Computed values

Within rev-vdW-DF2//r²SCAN+rVV10, the reaction C5H4N* + H2 → pyridine + H* at a full inhibitor layer of pyridine (bound by pyridine → C5H4N* + ½ H2; 4.2 per nm²) on clean Pt(111) (1.67 nm² cell) (remark: r2SCAN+rVV10 missed its lab check on layers' densities and losses) is found to have a ΔE_des (gaseous product) of 0.92 eV. Within r²SCAN+rVV10, the reaction Ru(EtCp)2 → C14H17Ru* + H* (by C-H scission; Ru(EtCp)2 = bis(ethylcyclopentadienyl)ruthenium) at a full inhibitor layer of (dimethylamino)dimethyl(3,3,3-trifluoropropyl)silane (bound by SiMe2(C2H4CF3)(NMe2) → SiC7H15NF3* + ½ H2; 1.9 per nm²), less one molecule per cell, on clean Ru(0001) (1.57 nm² cell) (remark: not checked against measurements) is found to have a final-state energy with products adsorbed, relative to reactants at infinite separation of -1.61 eV. Within transition-state theory on r²SCAN+rVV10, the reaction Ru(tmm)(CO)3 → Ru(tmm)(CO)2* + CO (Ru(tmm)(CO)3 = tricarbonyl(trimethylenemethane)ruthenium) at a full inhibitor layer of acetic acid (bound by AcOH + OH* → C2H3O2* + H2O; 4.1 per nm²), less one molecule per cell, on amorphous MoO₃ with an OH density of 4.1 nm⁻², as a model of native Mo oxide (1.46 nm² cell, gas at 10 Pa) (remark: not checked against measurements; a structure isn't fully relaxed; from a constrained structure, not a true saddle; one patch of a glass that a learned potential made; the reference layer relaxed to a lower form; with estimated vibrations) is found to have a log10 of the attempt frequency for reaction from the adsorbed state in s⁻¹ at 250 °C of 14.0 and a decadic logarithm of the rate coefficient in s⁻¹ for reaction out of the adsorbed state at 250 °C of -2.9. Within transition-state theory on r²SCAN+rVV10, Mo(CO)6 adsorbed on a full inhibitor layer of isopropanol (bound by iPrOH → C3H7O* + ½ H2; 5.0 per nm²), less one molecule per cell, on bare TiN(100) (1.78 nm² cell, gas at 10 Pa) (remark: not checked against measurements; with estimated vibrations) is found to have a log10 θ_mol,eq (fractional, non-reactive) at 250 °C of -10.6. The reaction C8H10N* + H2 → PhNMe2 + H* at a full inhibitor layer of N,N-dimethylaniline (bound by PhNMe2 → C8H10N* + ½ H2; 2.0 per nm²) on bare Mo(110) (1.54 nm² cell, gas at 10 Pa) was studied in transition-state theory on rev-vdW-DF2//r²SCAN+rVV10 (remark: r2SCAN+rVV10 missed its lab check on layers' densities and losses), where its Arrhenius activation energy of the reaction from the adsorbed state at 250 °C equals 0.50 eV, its decadic logarithm of the rate coefficient in s⁻¹ for reaction out of the adsorbed state at 250 °C equals 4.9, its log10 of the rate constant of the reverse reaction in s⁻¹ at 250 °C equals 5.8, its Arrhenius activation energy for desorption of the gaseous product at 250 °C equals 2.50 eV, its base-10 logarithm of the product desorption rate constant in s⁻¹ at 250 °C equals -3.9 and its log10 of the reaction probability per impingement at T = 250 °C equals -17.2. Within transition-state theory on HSE06-D3(BJ)//r²SCAN+rVV10, Si3H8 adsorbed on silicon (100) surface, 2×1 dimer reconstruction, with one chlorine atom on each dimer atom (1.18 nm² cell) (remark: not checked against measurements) is found to have a lg(k_des/s⁻¹), molecular desorption, T = 150 °C of 12.5. Within r²SCAN+rVV10, the reaction MoO2Br* + H2 → MoHOBr(OH)* on Cu2O(100) with 5.6 bridging OH per nm² (a model of copper's native oxide), carrying the product of O-H* + MoO2Br2 → O-MoO2Br* + HBr (1.43 nm² cell) (remark: not checked against measurements; the path was followed in a higher electronic state) is found to have a final-state energy with products adsorbed, relative to reactants at infinite separation of 0.17 eV. Within RPBE//r²SCAN+rVV10, the reaction Rh(acac)3 → Rh(acac)2* + acac* (Rh(acac)3 = tris(acetylacetonato)rhodium) on clean Cu(111) (1.48 nm² cell) (remark: r2SCAN+rVV10 missed its lab check on barriers; a lower, reacted state exists) is found to have a ΔE‡ (from the adsorbed state) of 1.83 eV. Within ωB97M-V//r²SCAN+rVV10, the reaction [C2H6N]* + MoO2Cl2 → Cl* + [C2H6N]MoO2Cl at a full inhibitor layer of (dimethylamino)trimethylsilane (bound by SiMe3(NMe2) + F* → C2H6N* + SiC3H9F; 2.5 per nm²) on amorphous HfO2 with 6.7 F per nm² (1.19 nm² cell) (remark: not checked against measurements; from a constrained structure, not a true saddle; one patch of a glass that a learned potential made; the slab has a lower form) is found to have a ΔETS (vs. separated reactants) of -0.15 eV and a ΔE‡ (from the adsorbed state) of 1.14 eV. Within optB88-vdW//r²SCAN+rVV10, the reaction O-H* + Ru(tmm)(CO)3 → O-Ru(CO)3(tmm·H)* (Ru(tmm)(CO)3 = tricarbonyl(trimethylenemethane)ruthenium) at a full inhibitor layer of acetylacetone (enol) (bound by Hacac + OH* → C5H7O2* + H2O; 2.5 per nm²), less one molecule per cell, on disordered RuO₂/Ru(0001) with 3.8 OH nm⁻², a stand-in for ruthenium's native oxide (1.57 nm² cell) (remark: not checked against measurements; from a constrained structure, not a true saddle; its electronic state is in doubt; one patch of a glass that a learned potential made; the true top may be higher) is found to have a ΔETS (vs. separated reactants) of 0.11 eV and a ΔE‡ shift of the TS level by the inhibitor (inhibited − uninhibited, best site on each) of 0.30 eV. The reaction Ru(acac)3 → Ru(acac)2* + acac* (Ru(acac)3 = tris(acetylacetonato)ruthenium) on bare W(110) (1.48 nm² cell, gas at 10 Pa) was studied in transition-state theory on rev-vdW-DF2//r²SCAN+rVV10 (remark: this method missed its lab check on sticking probabilities; a higher saddle may lie on the way; a lower path may exist; a structure isn't fully relaxed; crowded by its periodic images; the adsorbed molecule has a nearly broken bond; the product can fall back, so it assumes a further step that takes 1 s), where its lg(r_net / s⁻¹) per site, competing pathways excluded, T = 150 °C equals -3.5, its lg(r_net / s⁻¹) per site, competing pathways excluded, T = 250 °C equals -2.3, its lg(r_net / s⁻¹) per site, competing pathways excluded, T = 350 °C equals -1.6 and its lg(r_net / s⁻¹) per site, competing pathways excluded, T = 450 °C equals -1.1. Within transition-state theory on HSE06-D3(BJ)//r²SCAN+rVV10, the reaction O-H* + MoO2Cl2 → O-MoO2Cl* + HCl at a full inhibitor layer of butylphosphonic acid (bound by BuPO3H2 + OH* → PC4H10O3* + H2O; 1.4 per nm²) on a-WO₃ with 4.1 OH/nm² (W native oxide model) (1.46 nm² cell, gas at 10 Pa) (remark: not checked against measurements; an unconfirmed saddle; one patch of a glass that a learned potential made; with estimated vibrations) is found to have a lg(r_net / s⁻¹) per site, competing pathways excluded, T = 250 °C of 1.8, a lg(r_net / s⁻¹) per site, competing pathways excluded, T = 400 °C of 1.2 and a lg(r_net / s⁻¹) per site, competing pathways excluded, T = 550 °C of 0.8. Within transition-state theory on r²SCAN+rVV10 (no better than guessing on published processes), the initial uptake of bis(1-dimethylamino-2-propoxo)copper with no inhibitor on TiN(100) (bare) versus OH-terminated a-SiO₂ at 4.1 per nm² (precursor at 10 Pa) (remark: this method missed its lab check on sticking probabilities; first steps on ideal surfaces, not a film's selectivity; one patch of a glass that a learned potential made; the slab has a lower form; this approach missed its lab check on selectivity; uptake on TiN(100) may be too high) is found to have a log10 of the uptake rate on TiN(100) over that on SiO₂ at 150 °C of 0.0, a log10 of the uptake rate on TiN(100) over that on SiO₂ at 250 °C of 0.0 and a log10 of the uptake rate on TiN(100) over that on SiO₂ at 350 °C of 0.0. The reaction O-H* + Co(iPr-amd)2 → O-Co(iPr-amd)* + HiPr-amd (Co(iPr-amd)2 = bis(N,N'-diisopropylacetamidinato)cobalt) on methylated amorphous SiO₂ with 2.8 × 10¹⁴ Si-CH₃/cm² and 1.4 × 10¹⁴ OH/cm² (SiOCH model) (1.45 nm² cell) was studied in rev-vdW-DF2//r²SCAN+rVV10 (remark: r2SCAN+rVV10 missed its lab check on barriers; one patch of a glass that a learned potential made; the slab may have a lower form), where its ΔE‡ (from the adsorbed state) equals 0.30 eV and its ΔETS (vs. separated reactants) equals -0.73 eV. Within r²SCAN+rVV10, the reaction [C6H6N]* + HfCl4 → Cl* + [C6H6N]HfCl3 at a full inhibitor layer of aniline (bound by aniline + OH* → C6H6N* + H2O; 3.3 per nm²), less one molecule per cell, on (0001)-oriented hexagonal La₂O₃ with a hydroxyl-terminated surface carrying 10.0 OH sites per nm² (1.20 nm² cell) (remark: not checked against measurements; from a constrained structure, not a true saddle; the constraint may raise the top; the products lie above the transition state; the slab has a lower form; the surface has many forms, and lower ones may exist) is found to have a ΔETS (vs. separated reactants) of -1.18 eV. Within transition-state theory on r²SCAN+rVV10, HfCl4 adsorbed on a full inhibitor layer of (dimethylamino)trimethylsilane (bound by SiMe3(NMe2) + H* → SiC3H9* + C2H7N; 3.3 per nm²), less one molecule per cell, on Si-OH/Ge-H-terminated Si₀.₅Ge₀.₅(100), every dimer having OH on its Si and H on its Ge, on alternate sides of the row (1.22 nm² cell) (remark: not checked against measurements; one random arrangement of the alloy; with estimated vibrations) is found to have an Arrhenius activation energy of molecular desorption at 250 °C of 1.10 eV, a log10 of the prefactor of molecular desorption in s⁻¹ at 250 °C of 17.9, a lg(k_des/s⁻¹), molecular desorption, T = 150 °C of 4.8, a lg(k_des/s⁻¹), molecular desorption, T = 250 °C of 7.3 and a lg(k_des/s⁻¹), molecular desorption, T = 350 °C of 9.0. H2 adsorbed on amorphous Al2O3 with 7.2 OH per nm², carrying the product of O-H* + Ru(acac)2(CO)2 → O-Ru(acac)(CO)2* + Hacac (2.22 nm² cell) was studied in HSE06-D3(BJ)//r²SCAN+rVV10 (remark: not checked against measurements; one patch of a glass that a learned potential made; the slab has a lower form), where its adsorption energy for molecular (undissociated) adsorption, negative if favorable equals -0.71 eV. The reaction Ru(C5H5)(CO)2* + H2 → RuH(CO)2* + CpH on amorphous Ta₂O₅ (4.7 OH/nm²) after O-H* + RuCpEt(CO)2 → O-Ru(C₅H₅)(CO)₂* + C₂H₆ (1.27 nm² cell) was studied in HSE06-D3(BJ)//r²SCAN+rVV10 (remark: not checked against measurements; one patch of a glass that a learned potential made; other bonds change too; the gaseous product is hardly bound there; the slab has a lower form), where its final-state energy with products adsorbed, relative to reactants at infinite separation equals 1.07 eV. The reaction Ru(tmm)(CO)3 → Ru(tmm)(CO)2* + CO* (Ru(tmm)(CO)3 = tricarbonyl(trimethylenemethane)ruthenium) at a full inhibitor layer of (dimethylamino)trimethylsilane (bound by SiMe3(NMe2) → SiC4H12N* + CH3*; 1.1 per nm²) on bare WC(0001) with an outermost W layer (0.88 nm² cell) was studied in optB88-vdW//r²SCAN+rVV10 (remark: not checked against measurements), where its ΔETS (vs. separated reactants) equals -2.98 eV, its ΔE‡ (from the adsorbed state) equals 0.16 eV, its ΔE‡ shift of the TS level by the inhibitor (inhibited − uninhibited, best site on each) equals 2.25 eV and its final-state energy with products adsorbed, relative to reactants at infinite separation equals -3.34 eV. The reaction C2H5O* → C2H4 + OH* at a full inhibitor layer of ethanol (bound by EtOH → C2H5O* + H*; 5.1 per nm²) on clean C54-TiSi₂(001) surface (1.57 nm² cell) was studied in r²SCAN+rVV10 (remark: the slab has a lower form), where its interatomic distance across the newly formed H–O bond in the relaxed product equals 0.98 Å. The reaction MoCl5 → MoCl4* + Cl* on bare CoSi2(111), ending in a Si-Co-Si trilayer (1.10 nm² cell) was studied in rev-vdW-DF2//r²SCAN+rVV10 (remark: r2SCAN+rVV10 missed its lab check on barriers; a lower, reacted state exists), where its ΔE‡ (from the adsorbed state) equals 0.06 eV. Within r²SCAN+rVV10, the reaction Ru(dmpd)* + H2 → RuH(dmpd)* + H* (with that H on an atom that held the fragment) on amorphous Si3N4 with 4.3 NH2 and 4.3 NH per nm², carrying the product of N-H* + Ru(dmpd)2 → N-Ru(dmpd)* + Hdmpd (1.16 nm² cell) (remark: its edge-sharing tetrahedra may be unusually reactive; one patch of a glass that a learned potential made; the precursor's own reaction is doubtful; the slab has a lower form) is found to have an interatomic distance across the newly formed H–N bond in the relaxed product of 1.02 Å and an interatomic distance across the newly formed Ru–H bond in the relaxed product of 1.66 Å. The reaction Ru(chd)(CO)2* + H2 → RuH(CO)2(chd·H)* on AlN(0001), with NH2 on three in four of the top Al atoms and NH3 on the rest, carrying the product of Ru(chd)(CO)3 → Ru(chd)(CO)2* + CO (1.00 nm² cell) was studied in HSE06-D3(BJ)//r²SCAN+rVV10 (remark: not checked against measurements; the polar slab has an unscreened field; the surface rearranged as it relaxed), where its ΔE‡ (from the adsorbed state) equals 0.47 eV, its ΔETS (vs. separated reactants) equals 0.21 eV and its final-state energy with products adsorbed, relative to reactants at infinite separation equals -0.68 eV. The reaction MoCl5 → MoCl4* + Cl* at a full inhibitor layer of butanethiol (bound by BuSH → C4H9S* + H*; 4.4 per nm²), less one molecule per cell, on bare NiSi(010) slab cut from the Pnma cell with b as its shortest edge (1.13 nm² cell, gas at 10 Pa) was studied in transition-state theory on rev-vdW-DF2//r²SCAN+rVV10 (remark: not checked against measurements; an unconfirmed saddle; the product can fall back, so it assumes a further step that takes 1 s; the reference layer relaxed to a lower form; the slab has a lower form; with estimated vibrations), where its lg(r_net / s⁻¹) per site, competing pathways excluded, T = 250 °C equals -1.7, its lg(r_net / s⁻¹) per site, competing pathways excluded, T = 400 °C equals -3.9 and its lg(r_net / s⁻¹) per site, competing pathways excluded, T = 550 °C equals -5.7.